compound & system & functional & total gallium spin population [electrons] & total indium spin population [electrons] & total nitrogen spin population [electrons] & total zinc spin population [electrons] \\
\hline
alpha-GaN & In$_{Ga}$-Zn$_{Ga}$ associate, 0 charge state, S = 1/2, symmetry close to Cs & HSE06 & -0.04 & 0.00 & 0.99 & 0.04 \\